Within PBE, orthorhombic Na₄AgCl₅ (Immm) is found to have a mean electron effective mass of 0.45 electron masses.
Al2SeS (P-6m2) (+4.5% biaxial strain in the (0001) plane) was studied in HSE06@PBE, where its calculated band gap equals 1.73 eV.
rhombohedral Pt₃NiAl₄ (R3) was studied in PET-OMAD-S (machine-learned potential), where its lowest optical phonon at the zone centre (negative if imaginary) equals 94.04 cm⁻¹.
Within RPBE, orthorhombic TiMoCo (Ima2) (-1.2% biaxial strain in the (100) plane) is found to have a calculated band gap of 0.00 eV.
Within PET-MAD-S 1.6 (machine-learned potential), tetragonal SnSiGe₂ (P4̄m2) (+3.6% uniaxial strain along [001]) (remark: without LO-TO splitting) is found to have a highest zone-center phonon frequency of 376 cm⁻¹.
Within PBEsol, tetragonal strontium iron niobate (P4/mmm) (+4.5% biaxial strain in the (110) plane) is found to have a net magnetic moment of 0.41 μB per atom.
monoclinic HgZn₇Te₈ (Pm) (-1.5% biaxial strain in the (010) plane) was studied in r²SCAN, where its calculated smallest direct gap equals 1.380 eV.
Ni2P (P-62m) (-3.6% uniaxial strain along [0001]) was studied in MACE-MPA-0 (machine-learned potential), where its energy relative to the unstrained cell equals 4.889 meV/atom and its uniaxial stress, positive in tension equals -3.712 GPa.
K4ZnP2 (R-3m) (+1% biaxial strain in the (0001) plane, other dimensions held) was studied in PBEsol (remark: doubtful), where its static dielectric constant equals 8.8.
w-BN (P63mc) (-1% uniaxial strain along [1-100]) was studied in PBE, where its energy relative to the unstrained cell equals 1.734 meV/atom and its uniaxial stress, positive in tension equals -9.226 GPa.
Within MACE-MPA-0 (machine-learned potential), orthorhombic Hf₆ZrTaN₈ (Fmm2) (+3% biaxial strain in the (100) plane) is found to have an energy relative to the unstrained cell of 32.85 meV/atom and a mean in-plane stress, positive in tension of 14.26 GPa.
Sc4InN5 (Immm) (+1.6% biaxial strain in the (010) plane) was studied in PET-OMat-S (machine-learned potential), where its volume equals 12.1 Å³ per atom.